Calculated properties

1,3-dimethylimidazol-2-ylidene adsorbed on Si(100)-(2×1), with one Cl on each dimer atom, coverage 0.85 per nm², intact by RPBE-D3//r2SCAN+rVV10 (remark: not checked against measurements; a bond of the surface opens) => binding energy to the surface (negative if bound) -0.65 eV
BHBr2 adsorbed on the Mo(321) surface by RPBE//rev-vdW-DF2 (remark: the same calculation in rev-vdW-DF2 missed its lab check) => ΔE_ads (negative for stable adsorption) -1.84 eV, formation energy w.r.t. HBr(g) + BH3(g) + H2(g) -3.27 eV
MeOH adsorbed on fluorinated wurtzite ZnO(10-10), with 11.9 F per nm², molecularly adsorbed at 0.75 per nm² by HSE06-D3//r2SCAN+rVV10 (remark: not checked against measurements; the surface is metastable, as it has a lower form) => binding energy to the surface (negative if bound) -0.90 eV
chd adsorbed on Ru/Si-terminated CsCl-type RuSi(110), chd: 1,3-cyclohexadiene by rev-vdW-DF2 (remark: this method missed its lab check) => ΔE_ads (negative for stable adsorption) -1.53 eV, E_f (vs. CH4(g), H2(g)) 5.02 eV